glassy La2Hf2O7, reaction La-O + NH3 → La-NH2 + H-O of one molecule with one La-O bond, at one 2.41 Å bond picked for a low transition state and for a low product, with the attacked La bonded to 6 O, and the leaving O to 1 Hf and 2 La at angles of 86° and 117° to the bond
functional: r²SCAN+rVV10
remark: this method missed its lab check on reaction energies; a learned potential made the glass; other bonds change too; the search is unsure in glasses with a metal; the energy may include a settling of the glass
reaction Gibbs energy at 25 °C and 1 bar partial pressure of each gas: 0.30 eV
reaction Gibbs energy at 400 °C and 1 bar partial pressure of each gas: 0.90 eV
reaction Gibbs energy at 900 °C and 1 bar partial pressure of each gas: 1.65 eV

atomic H adlayer on the Si-terminated ZrSi2(021) surface, axes c < a < b, 9.8 H atoms/nm²
functional: BEEF-vdW on rescaled rev-vdW-DF2 geometries
remark: the same calculation in rev-vdW-DF2 missed its lab check on pure metals
mean E_ads(H) per atom, ref. ½ H2(g), exothermic < 0: -0.08 eV